DFT results

orthorhombic BaZnCl4 (space group Pbcn) by r2SCAN meta-GGA => E_form -2.2 eV/atom
MnCO3 (space group P2/c), (010) surface, 14.3 Å film by MS-B86bl (remark: not the ground state) => maximum local spin moment 4.599 Bohr magnetons
BaPdN (space group P42/mmc), C substituting for N, 1 in 8 by SevenNet-l3i5 (machine-learned potential) => substitution energy 1.5 eV
monoclinic Sc5BiTe4 (space group C2/m), S_Te center (site 1 of 2), substitution level 1/12 by DFT (PBEsol) => substitution energy -2.0 eV